Simulation summary

Compound  Symmetry  Case  Theory  Remark  Electron effective mass m* [mₑ]  experiment
rhombohedral MoS$_2$  -  +1.6% [11$\bar{2}$0] uniaxial strain  PBE+D3(BJ)  doubtful  0.66  MoS2 (P63/mmc): electron mass 0.85 m_e (approximate, electron-doped surface layer, density of order 1e13 cm-2, ARPES)
Ge$_5$SiN$_8$  F$\bar{4}$3m, #216  +4.5% [111] uniaxial strain  GLLB-SC  -  0.27  -